Computed values

formula  space group  functional  result
cubic AcMn3Ga4O12  Im-3  r²SCAN+U  volume 10.4 A^3/atom
orthorhombic NiAu5Zn6  Immm  DFT-r2SCAN  unscreened plasma energy of the conduction electrons 8.00 eV; smallest eigenvalue of the unscreened plasma frequency tensor 7.62 eV; position of the lowest plasmon resonance 11.78 eV; Q_LSP (−ε′/ε″) at 633 nm 1.1; solar absorptance of an opaque sample 22 %; visible light transmittance of a 10 nm film 32 %
triclinic CuMoC2O4NH5  P-1  DFT-r2SCAN  B/G 2.26; longitudinal wave velocity 4.13 km/s; transverse elastic wave velocity vt 2.18 km/s; mean sound speed 2.44 km/s; Debye temperature TD 327 K; lower limit of lattice thermal conductivity 0.96 W/mK
triclinic C11H12N2O3S  P-1  r²SCAN+rVV10  number of electrons in occupied 2p states per C atom 2.6; DOS-weighted average of E − E_VBM over occupied C 2p states -5.79 eV; number of electrons in occupied 1s states per H atom 0.6; DOS-weighted average of E − E_VBM over occupied H 1s states -6.24 eV; number of electrons in occupied 2p states per O atom 4.3; DOS-weighted average of E − E_VBM over occupied O 2p states -4.66 eV